PET-OMAD-S+D3(BJ) (machine-learned potential) gives a 2D sheet of rhombohedral bismuth telluride in #166 (1 layer) a cleavage energy of 0.71 J/m2.
DFT-LDA predicts that a sheet of Janus SnSSe in P3m1 (2 layers) has a cleavage energy of 0.19 J/m2.
DFT-LDA predicts that a sheet of PbBi2Te4 in R3m (2 layers) has a cleavage energy of 0.42 J/m2.
PBE+D3(BJ) gives a 2D sheet of monoclinic ZrSnS<sub>2</sub>Se<sub>2</sub> in #10 (2 layers) a cleavage energy of 0.39 J/m2.